Simulation summary

RhCo$_2$ (P4/nmm), (100) slab, 5.2 Å film by HSE06 -> electronic DOS in a window of about ±0.2 eV centered on the Fermi energy 0.335 states/eV per atom, spin polarization near the Fermi level -24.07 %, maximum local spin moment 2.295 μ_B
TiNbSb (I4mm), (100) surface, 7.0 Å film by vdW-DF3-opt2 -> electronic DOS in a window of about ±0.2 eV centered on the Fermi energy 1.317 states/eV per atom